Crystal  Symmetry  Case  Method  Remark  Net spin moment of the cell [μB]  Largest spin moment on one atom [μB]
KRbSn2O3  R-3m  Vac_Sn⁰ center, 28-atom cell  r2SCAN  doubtful: the moment doesn't fit the electron count, so bands are partly filled on this k-mesh  1.05  0.074
MnSnO3  R3c  Ga substituting for Sn, 1 in 8  HSE06  -  1  4.109
CaF2 (calcium fluoride)  Fm-3m  Vac_Ca⁰ center, 24-atom cell  PBE  -  2  0.179
ordered GaSe0.5S0.5  P-6m2  Cd_Ga center (next to 1 Ga and 3 S), 1 in 16  PBE+D3  doubtful  0.193  0.050
Si2N2O (disilicon dinitride oxide)  Cmc21  P_O center, 25% P  r2SCAN  -  1  0.307
ordered Hf0.75Ti0.25O2  I-42m  H_i⁰ center, 24-atom cell  PBEsol  -  1  0.507
ordered Cs0.5Rb0.5BC7  Cm  Vac_B⁰ center, 36-atom cell  PW91  -  1  0.290
CdZn5O6  P3m1  P_O center (site 4 of 6), 1 in 18  LDA  -  1  0.541
ordered AlP0.25Sb0.25As0.5  I-4  Vac_As⁰ center (site 2 of 2), 32-atom cell  PBEsol  doubtful: the moment doesn't fit the electron count, so bands are partly filled on this k-mesh  0.849  0.029
ordered Ge1.5Si1.5N4  C2  Bi_Si center (site 2 of 2), 1 in 6  LDA  doubtful: the moment doesn't fit the electron count, so bands are partly filled on this k-mesh  0.778  0.104
Na6MnCl8  Fm-3m  Mg substituting for Na, 16.7% Mg  PBE  doubtful: the moment doesn't fit the electron count, so bands are partly filled on this k-mesh  4.35  3.984
SbPO5  C2/c  F_O center (site 3 of 3), 1 in 20  optB88-vdW  -  0.969  0.261
ordered InSe0.75S0.25  P3m1  Pb_In center (site 4 of 4), under +1% of biaxial strain in the (0001) plane, 6.25% Pb  PBE+D3(BJ)  doubtful: the moment doesn't fit the electron count, so bands are partly filled on this k-mesh  0.557  0.080
3C-silicon carbide  -  Sb_C center, 1 in 27  r2SCAN  doubtful  0.301  0.004
ordered Hf0.5Ti0.5S2  Pc  Cl_S center (site 4 of 4), 1 in 16  r2SCAN  -  1  0.742
SrHfO3 (strontium hafnate)  Cmcm  N_O center (site 3 of 3), 4.17% N  revTPSS  -  1  0.497
In3GaSe3S  P3m1  Sb substituting for Se (site 1 of 3), 1 in 12  PBE+D3(BJ)  doubtful  0.335  0.081
ordered ZnSe0.5Te0.5  R3m  Sb_Se center, 1 in 7  PBEsol  doubtful: the moment doesn't fit the electron count, so bands are partly filled on this k-mesh  0.605  0.064
ordered In0.25Al0.75N  Cm  Vac_N⁰ center (site 1 of 4), 32-atom cell  PBE  doubtful: the moment doesn't fit the electron count, so bands are partly filled on this k-mesh  0.531  0.099
ordered Si0.5Ge0.25Sn0.25  P-4m2  Mg_Sn center, under +2% of biaxial strain in the (001) plane, 25% Mg  revPBE  doubtful: a missing or small moment may come from starting with too little spin, or none  0.000  0.000
ordered Sn0.75Ge0.25O2  Pmmm  Vac_Sn⁰ center (site 3 of 3), 24-atom cell  r2SCAN  -  4  0.514
ordered Cd0.25Zn0.75O  P3m1  N_O center (site 3 of 8), 1 in 24  PBE  doubtful: the moment doesn't fit the electron count, so bands are partly filled on this k-mesh  0.750  0.239
marcasite FeS2  Pnnm  As substituting for S, 1 in 16  LDA  doubtful: the moment doesn't fit the electron count, so bands are partly filled on this k-mesh  0.567  0.116
LaY2LuO6  P3m1  Mg substituting for Lu, 1 in 4  r2SCAN  -  1  0.185